r2SCAN+rVV10//rev-vdW-DF2 predicts that the reaction Al(CH3CH(CH3)O)(C2H5)* → Al(C2H5)* + CH3CH(CH3)O* on Al-terminated γ-TiAl(110) (remark: this method puts whole depositions too far uphill; the slab's lower magnetic state isn't used) has a surface reaction energy ΔE, each adsorbate in its own cell of 0.22 eV.

r2SCAN+rVV10//rev-vdW-DF2 gives the step from cyclo[C(CHCH₃)CHCHCHCHCH]* and O* (initial state) to cyclo[C(CHCH₂)CHCHCHCHCH]* and OH* (final state) on the Mo(111) facet (remark: not checked against measurements) a surface reaction energy ΔE, each adsorbate in its own cell of 0.20 eV.